DFT results

## Si3Ge (P-4m2) with As on 0.521% of the Si sites (1.9×10²⁰ cm⁻³), ordered alloy, periodic array of neutral dopants, site beside 2 Si and 2 Ge, at the undoped r2SCAN lattice, site symmetry mm2, no spin-orbit coupling
DFT (r2SCAN) results
remark: the same calculation in HSE06 missed its lab check; another form is close in energy, and other methods may prefer it
optical effective mass (undoped host with as many electrons in rigid bands): 0.450 m_e
unscreened plasma energy (undoped host with as many electrons in rigid bands): 0.759 eV

## silicon (space group Fd-3m) with a substitutional zinc concentration of 1.5×10²¹ atoms/cm³ (3.12 at.%), neutral dopants in a periodic supercell, undoped r2SCAN lattice parameters, without SOC
DFT (r2SCAN) results
remark: the same calculation in HSE06 missed its lab check
optical effective mass (undoped host with as many holes in rigid bands): 0.433 m_e
unscreened plasma energy (undoped host with as many holes in rigid bands): 3.14 eV

## heavily sulfur-doped GaP (F-43m, 1.5×10²¹ dopant atoms/cm³ on 6.25% of the phosphorus sites), neutral dopants in a periodic supercell, undoped r2SCAN lattice parameters, without SOC
HSE06 on r²SCAN geometries results
remark: this method missed its lab check; the sampled k-points may miss some valleys
optical effective mass (undoped host with as many electrons in jellium): 0.405 m_e
unscreened plasma energy (undoped host with as many electrons in jellium): 2.29 eV

## Zn-doped SiGe (F-43m, 7.3×10²⁰ cm⁻³, 3.12% of Si sites substituted), chemically ordered alloy, periodic neutral impurities, r2SCAN lattice of the undoped host, spin-orbit coupling neglected
DFT (r2SCAN) results
remark: the same calculation in HSE06 missed its lab check
optical effective mass (undoped host with as many holes in rigid bands): 0.347 m_e
unscreened plasma energy (undoped host with as many holes in rigid bands): 2.41 eV

## Te-doped InAlP2 (P4̅m2), 6.25% Te_P, 1.4×10²¹ cm⁻³, chemically ordered alloy, periodic neutral impurities, r2SCAN lattice of the undoped host, spin-orbit coupling neglected
HSE06 on r²SCAN geometries results
remark: this method missed its lab check; the sampled k-points may miss some valleys
optical effective mass (undoped host with as many electrons in jellium): 0.430 m_e
unscreened plasma energy (undoped host with as many electrons in jellium): 2.09 eV

## heavily selenium-doped BAs (F-43m, 1.1×10²¹ dopant atoms/cm³ on 3.12% of the arsenic sites), neutral dopants in a periodic supercell, undoped r2SCAN lattice parameters, without SOC
LAK on r²SCAN geometries results
remark: the same calculation in HSE06 missed its lab check
optical effective mass (undoped host with as many electrons in rigid bands): 0.376 m_e
unscreened plasma energy (undoped host with as many electrons in rigid bands): 2.04 eV

## Si-doped BP (F-43m, 6.7×10²⁰ cm⁻³, 1.56% of P sites substituted), neutral dopants in a periodic supercell, undoped r2SCAN lattice parameters, without SOC
DFT (r2SCAN) results
remark: the same calculation in HSE06 missed its lab check
optical effective mass (undoped host with as many holes in rigid bands): 0.394 m_e
unscreened plasma energy (undoped host with as many holes in rigid bands): 1.53 eV

## 2H-MoTe2 (P63/mmc) with I on 2.08% of the Te sites (5.4×10²⁰ cm⁻³), bulk layered crystal, periodic array of neutral dopants, at the undoped r2SCAN+rVV10 lattice, no spin-orbit coupling
LAK on r²SCAN+rVV10 geometries results
remark: the same calculation in HSE06 missed its lab check
optical effective mass (undoped host with as many electrons in rigid bands): 0.604 m_e
unscreened plasma energy (undoped host with as many electrons in rigid bands): 1.11 eV

## 2H-MoS2 (P63/mmc) substitutionally doped with nitrogen to 5.8×10²⁰ cm⁻³ (1.56% of the sulfur sites), neutral dopants periodically arranged in the layered bulk, cell fixed to the undoped r2SCAN+rVV10 one, spin-orbit interaction omitted
TASK on r²SCAN+rVV10 geometries results
remark: the same calculation in HSE06 missed its lab check
optical effective mass (undoped host with as many holes in jellium): 0.813 m_e
unscreened plasma energy (undoped host with as many holes in jellium): 0.989 eV

## cubic SrTiO3 (Pm-3m) doped with Nb on 12.5% of the Ti sites (2.1×10²¹ cm⁻³), neutral dopants in a periodic supercell, undoped r2SCAN lattice parameters, without SOC
TASK on r²SCAN geometries results
remark: the same calculation in HSE06 missed its lab check; forms that distort the whole host were lower
optical effective mass (undoped host with as many electrons in rigid bands): 0.803 m_e
unscreened plasma energy (undoped host with as many electrons in rigid bands): 1.90 eV

## Ge-doped AlSb (F-43m, 2.7×10²⁰ cm⁻³, 1.56% of Sb sites substituted), periodic dopant array, charge state q = 0, cell fixed to the undoped r2SCAN+rVV10 lattice, no SOC
DFT (r2SCAN) results
remark: the same calculation in HSE06 missed its lab check
optical effective mass (undoped host with as many holes in rigid bands): 0.400 m_e
unscreened plasma energy (undoped host with as many holes in rigid bands): 0.960 eV

## anatase TiO2 (I41/amd) with Sb on 3.12% of the Ti sites (9.1×10²⁰ cm⁻³), periodic array of neutral dopants, at the undoped r2SCAN lattice, no spin-orbit coupling
LAK on r²SCAN geometries results
remark: the same calculation in HSE06 missed its lab check
optical effective mass (undoped host with as many electrons in rigid bands): 0.905 m_e
unscreened plasma energy (undoped host with as many electrons in rigid bands): 1.18 eV